Calculated properties

Ca₃Mn₂Cu₂Sb₄ (space group P3̄m1)
functional: DFT (r2SCAN)
volume per atom: 24.7 Å³ per atom

C5H9NO2 (space group P212121)
functional: r2SCAN+rVV10
CBM effective mass: 5.60 m_0